formula  space group  case  method  remark  result
Au2AgZn  P4mm  -  DFT-PBEsol  -  intrinsic resistivity at 300 K 6.4 μΩ-cm
SnNiLuLi  F-43m  +1% (001) biaxial strain  DFT (r2SCAN)  without LO-TO splitting  top zone-centre optical mode 378 cm-1
Y6Ge3Se2S  C2/m  -  DFT (r2SCAN)  -  volumetric mass density 5.289 g cm⁻³; mean nearest-neighbor separation 2.879 Å; a-axis length 7.116 Å; unit-cell parameter b 12.32 Å; c-axis lattice parameter 7.146 Å; β angle of the conventional unit cell 109.4 degrees
VAl3O4Cl4  Fmm2  -  HSE06+D3(BJ)  -  lowest zone-center optical phonon frequency (negative if imaginary) 114.8 cm-1
ZrO2  Pca21  -  DFT (r2SCAN)  -  maximum first-shell O–neighbour separation r_max 2.268 Å
SnGeBi2Te5  R3m  -  LC-ωPBE  -  computed band-gap energy 3.41 eV
C15 Co2Ta  -  -  DFT (LDA)  -  density of states within about 0.4 eV of the Fermi energy 1.514 states/eV per atom; maximum spin magnetic moment on a single atom 0.000 Bohr magnetons
BeTe  F-43m  -  DFT (r2SCAN)  -  E − EWZ -6.38 meV atom⁻¹